Simulation summary

Calculations on a Pu_U center in K2UO4 [#139] (1-in-5 replacement) with r²SCAN yield a net spin moment of the cell of 1.998 μB and a largest spin moment on one atom of 2.401 μB.
Calculations on Ta substituting for Hf in HfPt3Pd4 [C2/m] (1 in 4) with r2SCAN+rVV10 yield a density of states within about 0.4 eV of the Fermi level of 0.761 states/eV per atom.